Calculated properties

Formula, Symmetry, System, Method, Remark, Result
Mo-site-doped 2H-MoTe2 (P63/mmc) with an atomic ratio Os/(Mo + Os) of 4.17% (5.4×10²⁰ cm⁻³), -, "bulk, neutral dopants in a periodic supercell, pristine r2SCAN+rVV10 lattice constants, C2v site symmetry, SOC neglected", TASK on r²SCAN+rVV10 geometries, not checked against measurements, shift on doping of the lowest level into which the conduction band edge splits -0.044 eV; spectral weight of the lowest level into which the conduction band edge splits 29 %; shift on doping of the second-lowest level into which the conduction band edge splits 0.013 eV; spectral weight of the second-lowest level into which the conduction band edge splits 21 %; shift on doping of the third-lowest level into which the conduction band edge splits 0.078 eV; spectral weight of the third-lowest level into which the conduction band edge splits 10 %
"SiO2(101) (α-cristobalite, 4.9 single silanols/nm²)", -, "band of the O-H stretch of weakly hydrogen-bonded OH bonded to Si (the lower in wavenumber of 2 such; 3 modes per cell) at the reacting site before the step O-SiMe3* + Al2Me6 → O-Al2Me5* + SiMe4 (earlier: SiMe3(NMe2) binds at O-H and loses NMe2 as HNMe2), supercell cross-section 1.6 nm²", r²SCAN+rVV10, such values missed their lab check in r2SCAN+rVV10, harmonic wavenumber (intensity-weighted mean) 3692 cm-1; harmonic wavenumber with D in place of H 2689 cm-1
amorphous GaZnO_x (Ga/Zn = 5/1), -, "O atom (bonded to 3 Ga; 3.83 Å from the defect) at interstitial H (charge -1; as H on metal; nearest metals Ga at 1.5 Å, Zn at 2.2 Å, Ga at 2.7 Å, Ga at 3.0 Å and Ga at 3.3 Å)", LAK on r²SCAN geometries, such values missed their lab check; a learned potential made the glass; usually not the lowest form at this charge; includes a lasting rearrangement of the glass, quadrupole coupling C_Q of ¹⁷O 5.13 MHz
amorphous In-Ga oxide (In:Ga = 1:2), -, "O atom (bonded to 3 Ga; to 4 Ga without the defect; 2.73 Å from the defect) at an O vacancy holding two H (charge +2; as one H on metal and a hydroxyl; the missing O was bonded to 2 In and 1 Ga; nearest metals Ga at 1.9 Å, In at 2.3 Å, In at 2.4 Å, In at 3.4 Å and Ga at 3.5 Å)", r2SCAN, "not checked against measurements; a learned potential made the glass; includes a lasting rearrangement of the glass; without the cell's charged background, about 0.2 eV higher per unit of positive charge; with the core hole its sign may differ", initial-state O 1s binding-energy shift (relative to its element's mean in the defect-free film) 0.14 eV; initial-state O 1s binding-energy shift (relative to the same atom without the defect) -0.62 eV
Ru diffusion along the Σ3 (112)[1-10] symmetric tilt grain boundary in bcc Mo, -, -, r2SCAN, this method missed its lab check, energy of the substitutional Ru above the most stable state of Ru there 0.00 eV; energy of the pair of substitutional Ru and a vacancy on Mo sites above the most stable state of Ru there 2.46 eV
amorphous Ga-Zn oxide (Ga:Zn = 1:1), -, "O atom (bonded to 2 Ga and 2 Zn; 3.09 Å from the defect) at an O vacancy (charge +2; the missing O was bonded to 2 Ga and 1 Zn; nearest metals Ga at 1.9 Å, Zn at 2.0 Å, Ga at 2.7 Å, Ga at 3.3 Å and Zn at 3.4 Å)", r2SCAN, "not checked against measurements; a learned potential made the glass; without the cell's charged background, about 0.2 eV higher per unit of positive charge; with the core hole its sign may differ", initial-state O 1s binding-energy shift (relative to its element's mean in the defect-free film) 0.12 eV; initial-state O 1s binding-energy shift (relative to the same atom without the defect) 0.13 eV
amorphous In-Ga-Zn oxide (In:Ga:Zn = 2:3:1), -, "O atom (bonded to 1 In and 2 Ga; to 2 In and 1 Ga without the defect; 1.83 Å from the defect) at interstitial H (charge -1; as a hydroxyl; nearest metals Ga at 2.4 Å, Zn at 2.6 Å, In at 2.8 Å, Ga at 3.0 Å and Ga at 3.1 Å)", r2SCAN, "not checked against measurements; a learned potential made the glass; metals trap two of the electrons, and in HSE06 such forms are almost never as stable as charge +1; includes a lasting rearrangement of the glass; without the cell's charged background, about 0.2 eV higher per unit of positive charge; with the core hole its sign may differ", initial-state O 1s binding-energy shift (relative to its element's mean in the defect-free film) 0.06 eV; initial-state O 1s binding-energy shift (relative to the same atom without the defect) 0.49 eV
β-phase PbF2(111), -, "ligand transfer F* + SiCl2(CH3)2 → Cl* + SiFCl(CH3)2, which hands Cl to a top Pb atom (originally bonded to 7 F), 1.35 nm^2 surface supercell", ωB97M-V//r²SCAN+rVV10, r2SCAN+rVV10 missed its lab check on barriers; a barrierless path may exist; a lower path may exist; a more strongly bound state lies off this path, "overall barrier (largest rise from any state to a later one, desorption included) 0.19 eV"
titanium disilicide, No. 63, "I bound to the Ti vacancy, I with 10 Si and 3 Ti neighbors, one Si having left its site to become an antisite on the Ti sublattice, including vacancy formation, I and Ti chemical potentials from gaseous I2 and pure Ti", RPBE on rescaled r²SCAN geometries, not checked against measurements, solution energy (without zero-point energy) 7.93 eV; solution energy (with zero-point energy from r2SCAN) 7.96 eV
germanium, -, "Al-N pair (Al_{Ge}–N_{Ge}), at the measured lattice, charge -2, Cs symmetry, local vibrational mode: the 3rd highest of 5", r2SCAN, the cell may be too small, isotope shift of the harmonic wavenumber (¹⁵N in place of ¹⁴N at the defect's N) -1.1 cm-1
a-In–Ga–Zn–O with cation ratio In:Ga:Zn = 5:1:6, -, "Zn atom (bonded to 4 O; 2.94 Å from the defect) at an O vacancy with one H 2.4 Å away (charge -1; as H on metal; the missing O was bonded to 1 In and 2 Zn; the metals nearest to the vacant site are Zn at 1.5 Å, Zn at 1.6 Å, In at 2.4 Å, Zn at 2.8 Å and Zn at 2.9 Å)", r2SCAN, "such values missed their lab check; a learned potential made the glass; it may ionize in a larger cell; metals trap two of the electrons, and in HSE06 such forms are almost never as stable as charge +1", quadrupole coupling C_Q of ⁶⁷Zn 24.1 MHz; field-gradient asymmetry η 0.28
solid Os(C17H29)(CO)2H (C17H29 has SMILES CC(C)c1c[c-](C(C)C)c(C(C)C)c1C(C)C), -, "molecular crystal, C2/c, Z = 4 per primitive cell, hypothetical packing taken from the Ru analogue, ordered model of a disordered structure", PBE0-D4//rev-vdW-DF2, the same calculation in rev-vdW-DF2 missed its lab check on differences between like compounds, static sublimation energy (no vibrations) 103.3 kJ/mol; sublimation enthalpy at 298 K 98.7 kJ/mol; D4 dispersion part of the static sublimation energy 114.9 kJ/mol
4H-silicon carbide, -, "Cl-C pair (Cl_{C}–C_{i}), h configuration on the C sublattice, M(q = +1) = 0 μ_B, M(q = 0) = 1 μ_B, with the q = +1 state metastable", HISS + one-dimensional multiphonon theory with HSE06 coupling, "it has rearranged away from the named sites; from an extrapolated curve; such values missed their lab check badly, and real capture can be far faster", direct multiphonon capture cross-section at 300 K (electron capture at charge +1) 4.2e-14 cm²
ferroelectric LiNbO3, R3c, interstitial F, r2SCAN, this charge state isn't settled, "distance from the F atom to its nearest neighbour, Li (charge +7) 1.92 Å; distance from the F atom to its nearest neighbour, Li (charge +6) 1.90 Å; distance from the F atom to its nearest neighbour, Li (charge +4) 1.96 Å; distance from the F atom to its nearest neighbour, Li (charge -1) 1.87 Å; distance from the F atom to its nearest neighbour, Li (charge -2) 1.89 Å"
YAG (Y3Al5O12), Ia-3d, N on O's site, DD-RSH-CAM, -, "distance from the N atom to its nearest neighbour, O (charge +3) 1.24 Å; displacement of the N atom from the lattice site (charge +3) 0.75 Å"
molybdenum disilicide, No. 139, "solute Ir atoms, Δμi ≤ 0 and vacancy E_f ≥ 0 as the only bounds on the rich limits, no limits from other compounds", PBEsol on r²SCAN geometries, not checked against measurements; may not be converged with the cell's size; this route is in doubt, "equilibrium activation energy of diffusion as an interstitial, from its most stable site (Mo-rich) 6.47 eV; equilibrium activation energy of diffusion as an interstitial, from its most stable site (Si-rich) 8.28 eV"